MnSe₄W (C2/m) was studied in r2SCAN+rVV10, where its magnetic moment equals 0.43 Bohr magnetons per atom. Al₃CN₅Ti₃ (P3m1) was studied in DFT-r2SCAN, where its average volume per atom equals 9.1 Å³/atom. Ag₄O₅S (I4/m) was studied in PET-OMAD-S (machine-learned potential), where its min. optical phonon freq. at Γ (imag. as negative) equals -383.7 cm⁻¹. Ca₂MgO₆S (Fm-3m) was studied in DFT-PBEsol, where its GH equals 102.9 GPa, its E_VRH equals 254.4 GPa, its elastic constant C11 equals 288.8 GPa, its elastic constant C12 equals 96.97 GPa and its elastic constant C44 equals 107.8 GPa. Within r2SCAN+rVV10, NbS₅SeSn₂ (P3m1) (-2.25% uniaxial strain along [11-20]) is found to have a strain averaged over the two transverse directions of 0.569 %. Within GAM, InScSeTe₂ (R-3m) (R-3m order with 0% unlike pairs) (remark: doubtful: it includes the strain energy of another functional's geometry) is found to have an enthalpy of formation of -0.45 eV per atom. Within DFT-r2SCAN, SiO2 (Ia-3d) (+1.5% biaxial strain in the (111) plane) is found to have an E_strain of 3.459 meV atom⁻¹ and an average of the two in-plane principal stresses (tension taken as positive) of 2.235 GPa. GaNiPtRh (F-43m) was studied in DFT-PBEsol, where its average volume per atom equals 13.1 Å³/atom.